crystal & case & method & remark & total in-plane IR intensity per cell (both components added) [km/mol] \\
\hline
otherwise H-covered Si(110) & band of the antisymmetric stretch of H bonded to two Si (one mode per cell) at the reacting site after the step SiH3* → SiH* + H2(g) (at two bonded surface atoms (Si-SiH3 and Si-H)), 1.3 nm² cell & GGA-PBEsol & not checked against measurements; the product may have lower forms; rough, from few k-points & 2200 \\